Calculated properties

Calculations on randomly placed interstitial H atoms in Cu (Fm3̄m, No. 225) (2.9 defects per 100 lattice sites) with r²SCAN on PBEsol geometries yield a DOS at E_F of 0.28 states/(eV atom).
With PBEsol on rescaled r²SCAN geometries, we obtain for a free-standing 0.75 nm thick (100) film of AlRu (Pm3̄m, No. 221) (5 atomic layers, Al-terminated on both sides, ordered N adlayer of 5.6 atoms/nm² on the top surface) an electronic density of states D(E_F) per atom of the conducting material of 0.421 states/(eV atom).
Calculations on randomly placed Ni vacancies in Ni₃Si (Pm3̄m, No. 221) (Ni-site fraction 8%, overall site fraction 5.8/100) with r²SCAN on PBEsol geometries yield a DOS at E_F of 0.47 states/(eV atom).
With GGA-PBEsol, we obtain for randomly placed Si vacancies in Si₂V (P6₂22, No. 180) (Si-site fraction 18%, overall site fraction 12.2/100) (remark: the lattice partly rebuilt itself on relaxing; a cell changed shape, which a film might not allow) a DOS at E_F of 0.61 states/(eV atom).